crystal; space group; system; method; result
monoclinic TaNdO4; C2/c; temperature: 300; r2SCAN; "lattice thermal conductivity in its best direction at 300 K by the Boltzmann equation in r2SCAN 4.97 W/(m K); mean lattice thermal conductivity with one isotope of each element at 300 K by the Boltzmann equation in r2SCAN 4.29 W/(m K); share of the heat-carrying phonons' scattering that is by four-phonon collisions at 300 K by the Boltzmann equation in r2SCAN 8 %; free path beyond which half of the heat is carried at 300 K by the Boltzmann equation in r2SCAN 15.8 nm"
cubic PdLaSb; F-43m; temperature: 300; r2SCAN; "lattice thermal conductivity in its best direction at 300 K by the Boltzmann equation in r2SCAN 1.68 W/(m K); mean lattice thermal conductivity with one isotope of each element at 300 K by the Boltzmann equation in r2SCAN 1.69 W/(m K); share of the heat-carrying phonons' scattering that is by four-phonon collisions at 300 K by the Boltzmann equation in r2SCAN 15 %; free path beyond which half of the heat is carried at 300 K by the Boltzmann equation in r2SCAN 9.3 nm"
monoclinic CuP2; P21/c; -; r2SCAN; "lattice thermal conductivity in its best direction at 300 K by the Boltzmann equation in r2SCAN 3.33 W/(m K); free path beyond which half of the heat is carried at 300 K by the Boltzmann equation in r2SCAN 57.3 nm; mean lattice thermal conductivity with one isotope of each element at 300 K by the Boltzmann equation in r2SCAN 2.91 W/(m K); share of the heat-carrying phonons' scattering that is by four-phonon collisions at 300 K by the Boltzmann equation in r2SCAN 21 %"
orthorhombic InK2Sb2; Pnma; temperature: 300; r²SCAN+rVV10; "lattice thermal conductivity in its best direction at 300 K by the Boltzmann equation in r2SCAN 0.37 W/(m K); mean lattice thermal conductivity with one isotope of each element at 300 K by the Boltzmann equation in r2SCAN 0.33 W/(m K); share of the heat-carrying phonons' scattering that is by four-phonon collisions at 300 K by the Boltzmann equation in r2SCAN 13 %; free path beyond which half of the heat is carried at 300 K by the Boltzmann equation in r2SCAN 14.0 nm; lattice thermal conductivity along a at 300 K by the Boltzmann equation in r2SCAN 0.37 W/(m K); lattice thermal conductivity along b at 300 K by the Boltzmann equation in r2SCAN 0.32 W/(m K)"